We ran GGA-PBEsol on the band of the O-H stretch of hydrogen-bonded OH bonded to Si (the higher in wavenumber of 2 such; one mode per cell) at the reacting site before the step O-H* + SiH3(NiPr2) → O-SiH3* + HNiPr2 on amorphous SiO2 with 4.1 OH per nm² (1.5 nm² cell) (remark: not checked against measurements; one small patch, and a learned potential made the glass) and found that its infrared intensity I⊥ (per cell, field perpendicular to the surface plane) is 1.4 km/mol.

When the band of the twist of BH2 bonded to two Ge (mixed with the wag of H bonded to B and Ge; one mode per cell) at the reacting site after the step B2H6(g) → BH3* + BH3(g) (at two bonded surface atoms (bare Ge and bare Ge)) on otherwise H-covered Ge(110) (1.4 nm² cell) is calculated with GGA-PBEsol (remark: not checked against measurements; the product may have lower forms), the infrared intensity I⊥ (per cell, field perpendicular to the surface plane) is 0.9 km/mol.

When the band of the antisymmetric Si-Cl stretch of Cl bonded to Si (2 modes per cell) at the reacting site after the step SiHCl3(g) → SiCl3* + H* (at the two atoms of one dimer (bare Si and bare Ge)) on clean Si(001)-2×1 (2.4 nm² cell) is calculated with r²SCAN+rVV10 (remark: not checked against measurements; the product may have lower forms), the infrared intensity I⊥ (per cell, field perpendicular to the surface plane) is 44 km/mol.

We ran GGA-PBEsol on the band of the Hf-Cl stretch of Cl bonded to Hf (one mode per cell) at the reacting site after the step HfCl4 → HfCl3* + Cl* on bare (110) surface of rutile SnO2 (1.3 nm² cell) (remark: not checked against measurements; the product may have lower forms) and found that its infrared intensity I⊥ (per cell, field perpendicular to the surface plane) is 33 km/mol.

We ran GGA-PBEsol on the band of the Si-O stretch of O bonded to Ga and Si (one mode per cell) at the reacting site after the step O-SiH2(NHtBu)* + H2O → O-SiH2(OH)* + tBuNH2 (earlier: SiH2(NHtBu)2 binds at O-H and loses NHtBu as tBuNH2) on InGaZnO4 (amorphous, surface OH: 6.9 nm⁻²) (1.2 nm² cell) (remark: not checked against measurements; one small patch, and a learned potential made the glass; the product may have lower forms) and found that its infrared intensity I⊥ (per cell, field perpendicular to the surface plane) is 1.7 km/mol.

When the band of the C-H stretch of CH2 bonded to three Ru (the lower in wavenumber of 2 such; one mode per cell) at the reacting site after the step Me* → CH2* + H* (earlier: Me is adsorbed alone) on bare Ru(0001) (1.0 nm² cell) is calculated with rev-vdW-DF2 (remark: not checked against measurements; the product may have lower forms), the infrared intensity I⊥ (per cell, field perpendicular to the surface plane) is 0.0 km/mol.

When the band of the bend of NH bonded to Al and Hf (mixed with the rock of NH2 bonded to Al; the lower in wavenumber of 2 such; one mode per cell) at the reacting site after the step N-H* + Hf(NMe2)4 → N-Hf(NMe2)3* + HNMe2 on AlN(10-10), with one NH2 on each top Al and one H on each top N (0.9 nm² cell) is calculated with GGA-PBEsol (remark: not checked against measurements; the product may have lower forms), the infrared intensity I⊥ (per cell, field perpendicular to the surface plane) is 1.9 km/mol.

When the band of the bend of OH bonded to two Hf (the highest in wavenumber of 5 such; one mode per cell) at the reacting site after the step O-H* + (O)2HfCl2* → (O)3HfCl* + HCl (earlier: HfCl4 binds at O-H and loses Cl as HCl, then the grafted group loses Cl as HCl to another O-H; one surface proton had also moved) on hydroxylated m-HfO2(001) surface at a bridging OH coverage of 7.6 nm⁻² (1.1 nm² cell) is calculated with r²SCAN+rVV10 (remark: not checked against measurements; the product may have lower forms), the infrared intensity I⊥ (per cell, field perpendicular to the surface plane) is 0.0 km/mol.

When the band of the O-H stretch of hydrogen-bonded OH bonded to two Al and Zn (the higher in wavenumber of 2 such; one mode per cell) at the reacting site after the step O-SiMe3* + ZnEt2 → O-ZnEt* + SiMe3Et (earlier: SiMe3(NMe2) binds at O-H and loses NMe2 as HNMe2) on surface-hydroxylated α-Al2O3(0001) with bridge-bonded OH at an areal density of 15.3 nm⁻² (1.4 nm² cell) is calculated with GGA-PBEsol (remark: not checked against measurements; another conformer than in r2SCAN+rVV10; the product may have lower forms), the infrared intensity I⊥ (per cell, field perpendicular to the surface plane) is 1.3 km/mol.

We ran GGA-PBEsol on the band of the antisymmetric deformation of CH3 bonded to N (4 modes per cell) at the reacting site after the step SiMe3(NMe2) → SiMe3* + NMe2* on pristine (0001) face of beta-Si3N4 (1.5 nm² cell) (remark: not checked against measurements; the product may have lower forms) and found that its infrared intensity I⊥ (per cell, field perpendicular to the surface plane) is 22 km/mol.

When the band of the antisymmetric Ga-N stretch of NH bonded to three Ga (mixed with the Ga-O stretch of OH bonded to Ga; 11 modes per cell) on GaN(10-10), with one OH on each top Ga and one H on each top N (1.0 nm² cell) is calculated with GGA-PBEsol (remark: not checked against measurements; less sure, as it couples to atoms that were held), the infrared intensity I⊥ (per cell, field perpendicular to the surface plane) is 0.7 km/mol.

When the band of the antisymmetric Rh-O stretch of O bonded to three Rh (2 modes per cell) at the reacting site after the step OMe* → O* + CH3* (earlier: OMe is adsorbed alone) on clean Rh(111) surface (1.0 nm² cell) is calculated with rev-vdW-DF2 (remark: not checked against measurements; the product may have lower forms), the infrared intensity I⊥ (per cell, field perpendicular to the surface plane) is 0.0 km/mol.